Simulation summary

With r2SCAN+rVV10, we obtain for monoclinic Cu2CdGeSe2S2 in C2, No. 5 a density of 5.26 g/cm³, an energy above competing phases of 11 meV/atom and a cohesive energy of 3.61 eV/atom. Calculations on trigonal CoFeV6N8 in P3m1, No. 156 with r2SCAN yield a density of 6.56 g/cm³, an energy above competing phases of 57 meV/atom, a cohesive energy of 5.72 eV/atom and a states at Fermi level of 0.23 per eV per atom. With r2SCAN, we obtain for InSi18As6 in C2/m a density of 3.05 g/cm³, an energy above competing phases of 80 meV/atom, a cohesive energy of 4.15 eV/atom and a states at Fermi level of 0.23 per eV per atom. Calculations on orthorhombic LiMg2InO4 in Cmmm, No. 65 with r2SCAN+rVV10 yield a density of 4.87 g/cm³, an energy above competing phases of 41 meV/atom and a cohesive energy of 4.88 eV/atom. With r2SCAN+rVV10, we obtain for hexagonal CsLaS2 in P6_3/mmc, No. 194 a density of 4.33 g/cm³ and a cohesive energy of 4.99 eV/atom. Calculations on trigonal Cs6In5AlF18 in P-3m1, No. 164 with r2SCAN+rVV10 yield a density of 4.97 g/cm³, an energy above competing phases of 46 meV/atom and a cohesive energy of 4.17 eV/atom. Calculations on triclinic Cs6TlPb5Br18 in P-1, No. 2 with r2SCAN+rVV10 yield a density of 4.93 g/cm³, an energy above competing phases of 23 meV/atom and a cohesive energy of 3.08 eV/atom. With r2SCAN+D4, we obtain for tetragonal BiZnO2F in P4mm, No. 99 a density of 7.58 g/cm³ and an energy above competing phases of 33 meV/atom.